First-principles data

We ran DFT-r2SCAN on AuSr2SbS4 [No. 47] (at a pressure of 1.5 GPa) and found that its density of states within about 0.2 eV of the Fermi level is 0.074 states/eV per atom.
When wurtzite Si0.5Ge0.5 ([0001] axis strained uniaxially by -2.4%) is calculated with GW (G₀W₀@PBE), the calculated smallest direct gap is 0.541 eV.
When NiTaSi [No. 216] is calculated with DFT-PBEsol, the density of states within about 0.2 eV of the Fermi level is 0.720 states/eV per atom, the mean Fermi velocity is 3.859 10⁵ m/s, the shear modulus (Hill average) is 79.33 GPa, the Young's modulus (Hill average) is 210.5 GPa, the elastic constant C11 is 305.4 GPa and the elastic constant C12 is 151.5 GPa.
When Cr3Si-type SnMo3 is calculated with DFT-PBEsol, the volume is 16 Å³/atom.
We ran B3LYP on potassium tetrafluoroaluminate [No. 119] and found that its calculated band gap is 9.1 eV.
When SnGeSiN4 [No. 6] ([100] axis strained uniaxially by -1%) is calculated with DFT-PBEsol, the energy relative to the unstrained cell is 0.553 meV/atom and the uniaxial stress, positive in tension is -1.208 GPa.
We ran PBE+U on GaCuOTe [No. 156] (at a pressure of 3 GPa) and found that its density of states within about 0.2 eV of the Fermi level is 0.426 states/eV per atom and its mean Fermi velocity is 4.840 10⁵ m/s.
When Ga3AlN4 [Pm] (-1% biaxial strain in the (001) plane) is calculated with DFT-PBEsol, the lattice constant a is 5.090 Å, the lattice constant b is 3.133 Å, the lattice constant c is 5.511 Å, the density is 5.520 g/cm³, the mean distance to the nearest neighbour is 1.911 Å and the shortest distance from Ga to its first shell of neighbours is 1.927 Å.
We ran DFT-PBEsol on Pd4ZnPb [P-6m2] (on the lattice of Ni4ZnPb) and found that its density of states within about 0.2 eV of the Fermi level is 0.323 states/eV per atom.
We ran DFT-PBE on In3Cu [No. 123] and found that its mean Fermi velocity is 9.949 10⁵ m/s, its Drude plasma energy (mean over directions) is 8.385 eV, its Drude plasma energy (in the basal plane) is 8.738 eV, its Drude plasma energy (along c) is 7.631 eV, its resistivity times mean free path, ρλ (mean over directions) is 8.838 10⁻¹⁶ Ω m² and its resistivity times mean free path, ρλ (in the basal plane) is 8.305 10⁻¹⁶ Ω m².
We ran DFT-PBEsol on Pb2SeTe [Pmc21] (-1.5% biaxial strain in the (100) plane) and found that its lattice constant a is 4.488 Å, its lattice constant b is 4.373 Å, its lattice constant c is 12.51 Å, its density is 8.400 g/cm³, its mean distance to the nearest neighbour is 3.053 Å and its shortest distance from Te to its first shell of neighbours is 3.100 Å.
We ran DFT-PBE on CaRuO2S [P4/mmm] and found that its formation energy is -1.3 eV/atom.